| compound | case | theory | remark | share of the named motion in the band [%] |
|---|---|---|---|---|
| a-SiO2 with OSi(CH3)3 and OH surface densities of 2.1 and 2.1 nm⁻² | band of the antisymmetric Si-C stretch of CH3 bonded to Si (mixed with the rock of CH3 bonded to Si; 5 modes per cell), 1.5 nm² per periodic cell | r2SCAN+rVV10 | one small patch, and a learned potential made the glass; less sure, as it couples to atoms that were held | 45 |